reaction Ru(acac)* → Ru(CH3C(O)CHC(CH2)O)* + H* on Ru(10-11), acac: acetylacetonate by r2SCAN+rVV10//rev-vdW-DF2 (remark: the same calculation in rev-vdW-DF2 missed its lab check; close to its periodic image, so may depend on the cell's size; the barrier may be too low, as DFT didn't follow the whole path) → activation barrier from the adsorbed reactant 0.31 eV